Computed values

We ran r²SCAN+rVV10 on a free-standing (001) film of 6 cation layers cut from polar orthorhombic (Pca21) HfO2 (polar axis c, at -1.5% biaxial strain, bare, faces named by its polarization as cut) (remark: not checked against measurements; the film left that phase as it relaxed, and what it became depends on the search) and found that its average bond length of 2-fold coordinated O at the positive polar surface is 2.01 Å, its mean Bader charge of 2-coordinate oxygen at the positively polarised face is -1.27 e, its average bond length of 3-fold coordinated O at the positive polar surface is 2.05 Å, its mean Bader charge of 3-coordinate oxygen at the positively polarised face is -1.28 e, its average bond length of 4-fold coordinated O at the positive polar surface is 2.22 Å and its mean Bader charge of 4-coordinate oxygen at the positively polarised face is -1.35 e.
When O vacancy near the amorphous Al₂O₃/amorphous InGaZn₄O₇ interface (2.6 Å into the amorphous InGaZn4O7 from interface 2, total charge 0, reaction: the O vacancy + H2 → 2 H on its cations) is calculated with HSE06 + transition-state theory with a kT/h prefactor (remark: one path at one site in one model; not checked against measurements), the log10(k_rev/s⁻¹) with zero-point energy correction at 125 °C is -2.9 and the log10(k_rev/s⁻¹) with zero-point energy correction at 400 °C is 3.8.
When Si–O bond cleavage in Si(OH)F₂-OSi(OH)₃ (a cluster model of SiO₂) by HF in aqueous solution (3 further explicit waters, etchant at 1 mol/L, associative path) is calculated with PBE0-D3(BJ)/SMD//B3LYP-D4 (remark: this method missed its lab check; in ωB97M-V/SMD it lies below a neighboring minimum, so is no barrier from that side), the Gibbs free energy of TS3 (Si-O bond cleavage) relative to the separated reactants at 25 °C is 31.5 kJ mol⁻¹.
We ran harmonic transition-state theory on optB88-vdW//rev-vdW-DF2 on the reaction Ti(N(CH3)2)4* → Ti(N(CH3)2)3* + N(CH3)2* on Si-terminated TiSi(210) (axes b < c < a) (remark: the same calculation in rev-vdW-DF2 missed its lab check on barriers; the barrier may be too low, as DFT didn't follow the whole path) and found that its log10 of the forward rate constant in s⁻¹ at 200 °C is 11.9, its log10 of the forward rate constant in s⁻¹ at 300 °C is 11.9, its log10 of the forward rate constant in s⁻¹ at 400 °C is 11.9, its common logarithm of the rate constant of the back reaction in s⁻¹ per site, at 300 °C and unit coverages is 5.5 and its common logarithm of the reaction probability per molecule striking the surface from the gas at 300 °C is 0.0.
We ran a collision-limit estimate on ωB97M-V//PBE0-D3(BJ) on the gas-phase reaction ZnCl(OH) → Zn(OH) + Cl (remark: not checked against measurements) and found that its common logarithm of an upper bound on the high-pressure-limit rate constant in s⁻¹ at 200 °C is -31.8, its common logarithm of an upper bound on the high-pressure-limit rate constant in s⁻¹ at 300 °C is -23.4 and its common logarithm of an upper bound on the high-pressure-limit rate constant in s⁻¹ at 400 °C is -17.5.
When N adlayer on the mixed Co/Si-terminated CoSi₂(110) surface (1.21 nm² cell) is calculated with harmonic free energies on r²SCAN+rVV10//rev-vdW-DF2 (remark: not checked against measurements; rough, and ignores reactions; a lower bound, as no denser layer was counted), the equilibrium adsorbate coverage at 200 °C, p(N₂) = 10 Pa is 14.0 per nm².
We ran r²SCAN+rVV10//rev-vdW-DF2 on Al(CH3)BrCl adsorbed on Al/Sc-terminated Al3Sc(111) (remark: the same calculation in rev-vdW-DF2 missed its lab check on binding energies; some starts fell apart, so it may be short-lived) and found that its ΔG_ads (harmonic approximation, 200 °C, 10 Pa) is -0.60 eV, its ΔG_ads (harmonic approximation, 300 °C, 10 Pa) is -0.34 eV and its ΔG_ads (harmonic approximation, 400 °C, 10 Pa) is -0.08 eV.
When a two-atom system of uncharged Ba and Bi in free space (lowest electronic state found, head-on collision, by centre-of-mass energy) is calculated with scalar-relativistic Hartree-Fock (remark: not checked against measurements), the r_min(E = 300 eV) is 1.078 Å, the r_min(E = 1000 eV) is 0.802 Å and the r_min(E = 3000 eV) is 0.586 Å.
We ran r²SCAN+rVV10 on one HF molecule in a-SiO₂ with OH:Si = 1:6 (Si₃₆O₇₅H₆ cell) (at one cell's bottleneck, in a ring of 9 Si and 9 O atoms, centred 2.14 Å from the nearest atom of the undisturbed glass, closest contact H to O 1.54 Å) (remark: the glass is a bond-switching model) and found that its hopping distance for the barrier crossing is 2.9 Å, its maximum net displacement of a glass atom in the jump over the barrier is 1.8 Å, its single-jump Ea from the less stable side (coarser settings) is 0.24 eV and its ΔE‡ for that one hop from the deeper to the shallower site (coarser settings) is 0.66 eV.
When the gas-phase reaction SiHCl3 → SiHCl2 + Cl is calculated with r²SCAN+rVV10//PBE0-D3(BJ) (remark: not checked against measurements), the ΔrH(298 K) is 450.6 kJ mol⁻¹.
We ran rev-vdW-DF2 on CH₃C(C)C on Rh(111) and found that its minimum adsorbate–surface C–Rh distance is 1.95 Å, its r_max(C–C), adsorbate-internal bonds is 1.50 Å and its C–H bond distance in the adsorbate is 1.10 Å.
We ran PBEsol on anatase TiO2 with 5 Zr for Ti in 8 formula units (one quasi-random cell, stress-free, space group P2, the ideal anatase cell's axes a ≤ b, single domain at 0 K and fixed strain) (remark: the same calculation in r2SCAN+rVV10 missed its lab check) and found that its average static permittivity ⟨εs⟩ is 25.3, its static dielectric constant along a is 28.5, its zero-frequency dielectric constant for E ∥ b is 28.5 and its zero-frequency relative permittivity for E ∥ c is 19.0.
When FeSi-type cobalt monosilicide is calculated with r²SCAN (remark: not checked against measurements), the ρ₀λ figure of merit in the constant-mean-free-path approximation is 114 ×10⁻¹⁶ Ω m².
When gaseous RuClBr (name: bromochlororuthenium) is calculated with ωB97M-V//ωB97X-D3(BJ), the Ru 4d character of the excess-electron orbital in the relaxed anion is 59 %, the Ru 5s character of the excess-electron orbital in the relaxed anion is 34 % and the RMS radius of the excess-electron orbital in the relaxed anion is 1.6 Å.
When an O atom (bonded to 3 In at 2.05 to 2.16 Å; 2.5 Å from the defect's centre; 2.7 Å into the amorphous In2O3 from the interface) at an O vacancy with added NH (charge +2; 1.3 Å into the amorphous In2O3 from the interface) in a stack of a-HfO₂/a-In₂O₃ stack is calculated with r²SCAN ΔSCF on HSE06 geometries (remark: atoms' shifts narrowly missed their lab check; one small model of the interface; includes a wider rearrangement of the stack), the O 1s binding energy shift relative to the average inside the defect-free amorphous In₂O₃ is 0.04 eV.
We ran r²SCAN-D4//ωB97X-D3(BJ) on the gas-phase dissociation CuF → Cu + F (remark: not checked against measurements) and found that its energy required to break the bond at T = 0 K is 4.19 eV.
We ran ωB97M-V//ωB97X-D3(BJ) on the gas-phase dissociation ZnMe(GeH3)⁺ → ZnMe + GeH3⁺ (remark: not checked against measurements) and found that its 0 K dissociation energy is 2.21 eV.
We ran harmonic transition-state theory on rev-vdW-DF2 on the reaction Ir(acac)(CO)* → Ir(acac)* + CO* on Ir(111) (acac: acetylacetonate) (remark: this method missed its lab check on barriers) and found that its log10 of the forward rate constant in s⁻¹ at 200 °C is 8.6, its log10 of the forward rate constant in s⁻¹ at 300 °C is 9.2, its log10 of the forward rate constant in s⁻¹ at 400 °C is 9.6 and its common logarithm of the rate constant of the back reaction in s⁻¹ per site, at 300 °C and unit coverages is 9.5.
We ran PBEsol + transition-state theory with r²SCAN vibrations on Hf_Al-V_Al pair in AlHf (Cmcm, #63) (remark: the same calculation in r2SCAN missed its lab check on diffusion in compounds) and found that its lg D of the migrating defect in the [001] direction (c axis), D in cm² s⁻¹, 300 °C is -11.0.
We ran HSE06 on interstitial H near the interface of nitrided SiO2 on 4H-SiC(11-20) (1.5 Å into the 4H-SiC from interface 2, bonded to 1 N at charge +1, bonded to 2 Si at charge -1) (remark: one site in one model; its depth differs with its charge; this method missed its lab check) and found that its ε(+1/-1) − E_VBM, 4H-SiC is 2.08 eV, its depth of the +1/-1 charge transition level below the conduction band edge of 4H-SiC is 1.06 eV, its +1/-1 CTL referenced to the VBM of amorphous SiO₂ is 4.67 eV and its thermodynamic transition level (+1/-1), energy below the conduction band minimum of amorphous SiO₂ is 2.80 eV.
When Ti(CH₃CH(CH₂)CH₃)I3* + H* → TiI₃* + CH₃CH(CH₃)CH₃* on the Al-terminated Al₃Ti(110) surface is calculated with r²SCAN+rVV10//rev-vdW-DF2 (remark: this method puts whole depositions too far uphill; may include the slab's own magnetism), the energy of reaction with all species adsorbed separately is -0.59 eV.
We ran PBE0-D3(BJ)/SMD//B3LYP-D4 on the aqueous cleavage of the In-N bond of [In(OH)3-NH2]⁻ (a cluster model of InN in an alkali) by F⁻ (3 further explicit waters, etchant at 1 mol/L, a path on which the metal first binds the new group) (remark: this method missed its lab check; the change with temperature is unreliable; continuum solvation is poor at so high a charge; the metal has fewer neighbors than in many solids, so may react far more easily than its film; the metal may hold too few waters; ωB97M-V's barriers on metals are below measured ones) and found that its base-10 logarithm of the per-bond Eyring rate in s⁻¹ at 80 °C and an etchant concentration of 1 mol L⁻¹ is 8.2.
We ran rev-vdW-DF2 on r²SCAN+rVV10 geometries on one Ne atom in densified amorphous SiO2 (at one cell's bottleneck, in a ring of 8 Si and 8 O atoms, centred 1.85 Å from the nearest atom of the undisturbed glass, closest contact Ne to O 2.28 Å) (remark: not checked against measurements; the glass is a bond-switching model) and found that its overall permeation barrier along the optimal minimum-energy path (MEP) through the glass, referenced to the isolated gas species is 1.07 eV and its energy barrier for diffusion along the easiest path through the glass (highest point minus lowest-energy site) is 1.17 eV.
When (cyclopentadienyl)tris(dimethylamido)hafnium adsorbed on a full inhibitor layer of butanal (bound by butanal → C4H7O* + ½ H2; 3.8 per nm²) on bare ruthenium(0001) (1.57 nm² cell) is calculated with r²SCAN+rVV10 (remark: not checked against measurements), the energy change on adsorption of the intact molecule (negative if bound) is -0.77 eV.